First-principles data

Within DFT-r2SCAN, a nitrogen vacancy defect next to gallium-site lithium (Vac_{N}–Li_{Ga}) in wurtzite GaN (P63mc, No. 186) (spin state with total moment 1 μB for defect charge 0 and 0 μB for defect charge -1, metastable form of the defect at charge -1) (remark: one charge is never the lowest (negative U); such energies were too low in their lab check) is found to have a photon energy of vertical emission on electron capture at charge 0, if radiative of 0.76 eV and a vertical optical transition energy for hole ionization at q = 0 of 1.61 eV.
Within DFT-HSE06, hafnium-site sodium (Na_{Hf}) in m-HfO2 (spin state with total moment 1 μB for defect charge 0 and 0 μB for defect charge -1, metastable form of the defect at charge -1) (remark: such energies were too low in their lab check) is found to have a photon energy of vertical emission on electron capture at charge 0, if radiative of 2.41 eV and an optical ionization energy (vertical) for electron detrapping from charge -1 of 5.59 eV.
Within DD-r²SCAN, hafnium-site manganese (Mn_{Hf}) in ordered Hf0.5Zr0.5O2 (Pc, No. 7) (spin magnetic moments of 3 and 4 μB in charge states 0 and -1, respectively) (remark: such values missed their lab check) is found to have a photon energy of vertical emission on electron capture at charge 0, if radiative of 2.63 eV and an optical ionization energy (vertical) for electron detrapping from charge -1 of 5.56 eV.
Within DFT-HSE06, a vacancy of Si next to a vacancy of Si in 4H-SiC (P63mc) (on the hexagonal site of Si and the quasi-cubic site of Si, net spin 6 μB at charge -2 and 5 μB at charge -3, in a metastable form at charge -2 and -3) (remark: the same atoms are lower as another defect; the pair isn't bound at some charges; such energies were too low in their lab check) is found to have a photon energy of vertical emission on electron capture at charge -2, if radiative of 0.16 eV, an optical ionization energy (vertical) for electron detrapping from charge -3 of 0.80 eV, a vertical PL energy, valence band hole captured by the defect at q = -3 of 2.35 eV and a vertical optical transition energy for hole ionization at q = -2 of 2.98 eV.
Oxygen-site phosphorus (P_{O}) in sapphire (Al2O3) (spin magnetic moments of 0 and 1 μB in charge states +5 and +4, respectively) was studied in DD-r²SCAN (remark: it has rearranged away from the named sites; an unsure charge correction; such values missed their lab check), where its photon energy of vertical emission on electron capture at charge +5, if radiative equals 5.67 eV, its optical ionization energy (vertical) for electron detrapping from charge +4 equals 8.46 eV, its vertical PL energy, valence band hole captured by the defect at q = +4 equals 1.69 eV and its vertical optical transition energy for hole ionization at q = +5 equals 4.48 eV.
Within DFT-HSE06, a silicon vacancy defect (Vac_{Si}) in zinc-blende Si0.5Ge0.5 (F-43m, No. 216) (atomically ordered alloy, net magnetization 3 μB/cell (q = -1), 2 μB/cell (q = -2)) (remark: the spin is unsure; such energies were too low in their lab check) is found to have a photon energy of vertical emission on electron capture at charge -1, if radiative of 0.11 eV, an optical ionization energy (vertical) for electron detrapping from charge -2 of 0.44 eV, a vertical PL energy, valence band hole captured by the defect at q = -2 of 0.65 eV and a vertical optical transition energy for hole ionization at q = -1 of 0.98 eV.
Silicon-site chromium (Cr_{Si}) in β-Si3N4 (spin magnetic moments of 3 and 4 μB in charge states -1 and -2, respectively) was studied in DD-r²SCAN (remark: such values missed their lab check), where its photon energy of vertical emission on electron capture at charge -1, if radiative equals 1.50 eV, its optical ionization energy (vertical) for electron detrapping from charge -2 equals 3.12 eV, its vertical PL energy, valence band hole captured by the defect at q = -2 equals 3.83 eV and its vertical optical transition energy for hole ionization at q = -1 equals 5.45 eV.
Within DFT-r2SCAN, zirconium-site germanium (Ge_{Zr}) in monoclinic ZrO2 (P21/c, No. 14) (spin magnetic moments of 1 and 0 μB in charge states -1 and -2, respectively) (remark: one charge is never the lowest (negative U); the host also self-traps holes; such energies were too low in their lab check) is found to have a vertical PL energy, valence band hole captured by the defect at q = -2 of 1.78 eV and a vertical optical transition energy for hole ionization at q = -1 of 3.81 eV.